Li2Sn3Br8 (space group C2/m)
functional: r2SCAN+rVV10 shifted to the HSE06 gap
long-wavelength index of refraction: 2.14
high-frequency dielectric constant: 4.60
refractive index at 589 nm: 2.26
birefringence Δn at long wavelengths: 0.033
birefringence at a wavelength of 589 nm: 0.036
Abbe's number: 13

BrCu6IrO8 (space group Fm-3m)
functional: r²SCAN
bulk modulus K: 175 GPa